First-principles data

According to DD-PBE0 on HSE06 geometries, a complex of gallium replacing silicon and carbon replacing oxygen (Ga_Si–C_O) in α-quartz SiO2 (charge 0, spin 1/2, about C1 symmetry, nucleus: O with 1 C at 1.38 Å and 1 Si at 1.64 Å, 1.38 Å from the atom with the most spin) has a ¹⁷O Fermi contact term of -19.7 MHz, an A_dip(¹⁷O) (A∥ = A_iso + 2A_dip) of -21.2 MHz, a CQ(¹⁷O) of -10.2 MHz and a spin-up minus spin-down electron count in the atom's Voronoi cell of 0.113 electrons.